RPBE ΔSCF on r2SCAN+rVV10 geometries predicts that a Si atom (in Cl2HSi; bonded to H and 2 Cl, and to 4 Cu of the surface) of reacted SiHCl3 (split into Cl2HSi (on Cu) and Cl (on Cu)) on Cu(100) (clean surface) (coverage = 0.99/nm2) (remark: not checked against measurements; other products may be lower) has a work-function-corrected Si 2p3/2 binding-energy shift (φ of the adsorbate-free surface added) relative to Si coordinated by H and 3 Cl in the free SiHCl3 molecule of -3.97 eV.